{"formula": "bare α-quartz SiO2(0001), closed by siloxane bridges", "case": "band of the antisymmetric C-H stretch of CH3 bonded to N (the 2nd highest in wavenumber of 4 such; one mode per cell) at the reacting site after the step Hf(NEtMe)4 → Hf(NEtMe)3* + NEtMe*, simulation cell of 1.4 nm²", "xc": "r²SCAN+rVV10", "remark": "such values missed their lab check in r2SCAN+rVV10; the product may have lower forms", "harm. freq. [cm^-1]": 3161, "anharmonic vibrational frequency in the Morse approximation [cm^-1]": 3034, "harmonic frequency with H replaced by D [cm^-1]": 2339}
{"formula": "clean Si(001)-2×1", "case": "band of the antisymmetric stretch of H bonded to Ge and Si (one mode per cell) at the reacting site after the step Ge2H6(g) → Ge2H5* + H* (at neighbouring atoms of two dimers in one row (bare Si and bare Si)), 2.4 nm² cell", "xc": "rev-vdW-DF2", "remark": "the product may have lower forms", "harm. freq. [cm^-1]": 1484}